DFT results

ordered In0.5Al0.5Sb in I-42d, biaxially strained by +3% in the (001) plane by HSE06 => calculated electronic band gap 0.8 eV
Cs2AgBiBr6 in Fm-3m by HSE06@PBE => calculated electronic band gap 2.1 eV; vs observed: band gap = 1.95 eV (double perovskite)